Calculated properties

[r²SCAN+rVV10] clean β-Si3N4(0001) slab, Zr atom (bonded to 4 N, and to 3 N of the surface) of intact adsorbed Zr(NMe2)4, coverage 0.67 × 10¹⁴ cm⁻² (remark: the surface is metastable, as it has a lower form; partly dissociated, with a bond stretched by over 18%): smallest bonded Zr–N distance = 2.13 angstrom, longest Zr–N bond = 2.50 angstrom, smallest r(Zr–N) to a substrate atom = 2.36 angstrom, longest adsorbate–surface Zr–N bond = 2.42 angstrom, height relative to the topmost heavy atom of the surface before adsorption = 1.1 angstrom